Simulation summary

[r2SCAN+rVV10] Ba₂ZrTiO₆ (Fm3̄m), In_{Ti}, 1-in-4 replacement (remark: doubtful): substitution energy E_sub = 7.22 eV
[PBEsol] Zr₁₀Si₇ (P3̄1m), As_{Si} (6-fold site), 1-in-21 replacement: substitution energy E_sub = -1.22 eV
[LDA] Y₈GeTe₃Se₃ (R3̄m), I_{Te}, 1-in-6 replacement (remark: doubtful: it includes the strain energy of another functional's geometry): substitution energy E_sub = 0.65 eV
[PET-OMat-S (machine-learned potential)] ThZn₄ (I4/mmm), Mg_{Zn} (4-fold site), 1-in-20 replacement: substitution energy E_sub = 0.40 eV
[vdW-DF3-opt2] Hg3SeTe2 (P3m1), I substituting for Te (site 3 of 4), 1 in 16 (remark: doubtful: it includes the strain energy of another functional's geometry): substitution energy E_sub = -0.54 eV
[r2SCAN] LaZn3N3 (P63/mmc), Ga substituting for Zn (4-fold site), 1 in 18: substitution energy E_sub = 0.39 eV
[SevenNet-l3i5 (machine-learned potential)] Ba₂SrCaTe₄ (P2/m), Bi_{Te} (next to 3 Ba, 2 Ca and 1 Sr), 1-in-16 replacement: substitution energy E_sub = 2.27 eV
[HSE06] SrCuO2 (Cmcm), W substituting for Cu, 1 in 8: substitution energy E_sub = -2.10 eV
[r2SCAN] Zr5Sn3Si (P63/mcm), Ga substituting for Si, 1 in 4: substitution energy E_sub = 0.39 eV
[r2SCAN+rVV10] YSc₆InN₈ (C2/m), Si_{N} (next to 4 Sc and 2 Y), 1-in-16 replacement: substitution energy E_sub = 7.72 eV
[HSE06] auricupride (AuCu₃), Ti_{Au}, 1-in-8 replacement (remark: doubtful: it includes the strain energy of another functional's geometry): substitution energy E_sub = 0.76 eV
[HSE06] LaYSbBi (R3m), Se_{Sb}, 1-in-7 replacement (remark: doubtful): substitution energy E_sub = -1.49 eV
[r2SCAN] Ga3AlSb4 (C2221), Ge substituting for Sb (next to 4 Ga), 1 in 16 (remark: doubtful): substitution energy E_sub = 0.62 eV
[SCAN+rVV10] CaSn₂O₄ (Imma), Ge_{Sn} (6-fold site), 1-in-8 replacement (remark: doubtful: it includes the strain energy of another functional's geometry): substitution energy E_sub = 0.06 eV
[MACE-MPA-0 (machine-learned potential)] pyrite-type palladium pernitride, vanadium-for-Pd substitution, 1-in-16 replacement: substitution energy E_sub = -1.91 eV
[LDA] H₄MnAs₃NS₆ (R3), C_{N}, 1-in-4 replacement (remark: doubtful: it includes the strain energy of another functional's geometry): substitution energy E_sub = 2.38 eV